Calculated properties

an oxygen vacancy close to the interface between amorphous Al2O3 and (-201) β-Ga2O3 (1.1 Å from interface 1 in a-Al2O3, coordinated by 3 Al) was studied in HISS (remark: one site in one model; a metastable level in HSE06; not converged with the cell's size; a lower structure may be missing; the same calculation in HSE06 missed its lab check), where its ε(+2/+1) above the β-Ga2O3 valence band maximum equals 4.53 eV.